{"compound": "Nb3Se2", "space_group": "I4/mmm, tetragonal", "system": "scheme: MBD-FI, parts: layers", "method": "HSE06+TS (on r²SCAN+D4's structures)", "exfoliation energy from HSE06 with the Tkatchenko–Scheffler correction [meV/Å^2]": 67.5}
{"compound": "2H-tungsten diselenide", "space_group": "P63/mmc, hexagonal", "system": "scheme: MBD-FI, parts: layers", "method": "HSE06+TS (on r²SCAN+rVV10's structures)", "exfoliation energy from HSE06 with the Tkatchenko–Scheffler correction [meV/Å^2]": 32.2}
{"compound": "GeInSe", "space_group": "R-3m, rhombohedral", "system": "scheme: MBD-FI, parts: layers", "method": "HSE06+TS (on r²SCAN+rVV10's structures)", "exfoliation energy from HSE06 with the Tkatchenko–Scheffler correction [meV/Å^2]": 18.8}
{"compound": "BaSnF4", "space_group": "P4/nmm", "system": "scheme: MBD-FI, parts: layers", "method": "HSE06+TS (on r²SCAN+rVV10's structures)", "exfoliation energy from HSE06 with the Tkatchenko–Scheffler correction [meV/Å^2]": 29.9}
{"compound": "B2O6Pb3", "space_group": "C2/m, monoclinic", "system": "scheme: MBD-FI, parts: layers", "method": "HSE06+TS", "exfoliation energy from HSE06 with the Tkatchenko–Scheffler correction [meV/Å^2]": 25.3}
{"compound": "o'-phosphorus pentoxide", "system": "scheme: MBD-FI, parts: layers", "method": "HSE06+TS (on r²SCAN+rVV10's structures)", "exfoliation energy from HSE06 with the Tkatchenko–Scheffler correction [meV/Å^2]": 38.0}
{"compound": "Cl2O2Pb2Zn", "space_group": "C2/m, monoclinic", "system": "scheme: MBD-FI, parts: layers", "method": "HSE06+TS (on r²SCAN+rVV10's structures)", "exfoliation energy from HSE06 with the Tkatchenko–Scheffler correction [meV/Å^2]": 24.8}
{"compound": "AsO4P", "space_group": "Pnma, orthorhombic", "system": "scheme: MBD-FI, parts: layers", "method": "HSE06+TS (on r²SCAN+D4's structures)", "exfoliation energy from HSE06 with the Tkatchenko–Scheffler correction [meV/Å^2]": 50.5}
{"compound": "Nb5Se2", "space_group": "I4/mmm, tetragonal", "system": "scheme: MBD-FI, parts: layers", "method": "HSE06+TS", "exfoliation energy from HSE06 with the Tkatchenko–Scheffler correction [meV/Å^2]": 82.5}
{"compound": "Ge3AsP2", "space_group": "C2/m", "system": "scheme: MBD-FI, parts: layers", "method": "HSE06+TS", "exfoliation energy from HSE06 with the Tkatchenko–Scheffler correction [meV/Å^2]": 22.3}